{"compound": "LaRh2Zn5", "space_group": "Immm", "method": "hybrid DFT (HSE06)", "remark": "doubtful: it includes the strain energy of another functional's geometry", "energy of formation [eV per atom]": -0.49}
{"compound": "RuSn", "space_group": "Pm-3m", "method": "optB88-vdW", "remark": "doubtful: it includes the strain energy of another functional's geometry", "energy of formation [eV per atom]": 0.24}
{"compound": "Pt7Ag5", "space_group": "P2/m", "method": "r2SCAN+SOC", "remark": "doubtful: it includes the strain energy of another functional's geometry", "energy of formation [eV per atom]": 0.02}
{"compound": "Ti6Ru5Ir", "space_group": "Immm", "method": "DFT (PBEsol)", "energy of formation [eV per atom]": -0.78}
{"compound": "AgCu", "space_group": "P21/m", "method": "DFT (r2SCAN)", "energy of formation [eV per atom]": 0.09}
{"compound": "Y4Hf2As5P", "space_group": "Cm", "method": "DFT (LDA)", "remark": "doubtful: it includes the strain energy of another functional's geometry", "energy of formation [eV per atom]": -1.48}
{"compound": "β-TaNO", "space_group": "P21/c", "method": "hybrid DFT (HSE06)", "energy of formation [eV per atom]": -2.06}
{"compound": "Sr4ZnCdO6", "space_group": "C2/m", "method": "MACE-MPA-0 (machine-learned potential)", "energy of formation [eV per atom]": -2.28}
{"compound": "Fe2Pt3Al", "space_group": "Cmmm", "method": "DFT (r2SCAN)", "remark": "doubtful: it includes the strain energy of another functional's geometry", "energy of formation [eV per atom]": -0.57}
{"compound": "Ca4Fe4P4C3N", "space_group": "I4mm", "method": "DFT (PBEsol)", "energy of formation [eV per atom]": -0.50}
{"compound": "TiNb2N3", "space_group": "P-6m2", "method": "hybrid DFT (HSE06)", "remark": "doubtful: it includes the strain energy of another functional's geometry", "energy of formation [eV per atom]": -1.35}
{"compound": "SrSnO3", "space_group": "Imma", "method": "SCAN", "remark": "doubtful: it includes the strain energy of another functional's geometry", "energy of formation [eV per atom]": -2.55}